First-principles data

DFT-PBEsol predicts that Ga3CdZn2V in C2/m, no. 12 (remark: doubtful: the cell and its end members may not have kept one structure) has an alloy formation enthalpy from the R-3m parent compounds VZn3Ga3 and VCd3Ga3 of 14.22 meV/atom.